Simulation summary

- tetragonal tantalum niobium vanadium oxide TaNbV2O10 in P4, no. 75, +1.6% uniaxial strain along [001]: PBE theoretical bandgap 1.70 eV
- BaSrZr2O6 in Amm2, +2% biaxial strain in the (001) plane: PBEsol a 8.484 Å, b 6.001 Å, c 5.810 Å, ρ_calc 5.652 g cm⁻³, average nearest-neighbour interatomic distance 2.234 Å, shortest center-to-vertex distance in the O coordination polyhedron 2.075 Å
- trigonal intermetallic AuNiPdIn in P3m1, no. 156: PBEsol cell volume per atom 15.8 Å³/atom
- hexagonal SbSiTi6 in P-6m2, no. 187, at 7.5 GPa: PBE cell volume per atom 15.9 Å³/atom
- orthorhombic intermetallic PtSn4 in Ccce, no. 68, -1.2% biaxial strain in the (001) plane: LDA density of electronic states g(E) within roughly 0.2 eV on either side of the Fermi level 0.312 states/eV per atom, strain energy per atom 3.680 meV/atom, mean in-plane normal stress in the tension-positive convention -1.814 GPa
- tetragonal lanthanum cobalt aluminum arsenide La2Co2AlAs in P4mm, no. 99, +0.5% biaxial strain in the (001) plane: PET-OMat-S (machine-learned potential) cell volume per atom 21.3 Å³/atom
- cubic caesium lead bromide, -0.8% uniaxial strain along [111]: PBEsol (remark: doubtful: the result may have an error that comes from the set-up or the analysis) average electron effective mass 0.20 m₀
- spinel CdIn2O4 in Fd-3m: r2SCAN+D4 (remark: without LO-TO splitting) highest optical phonon frequency at Γ 609 1/cm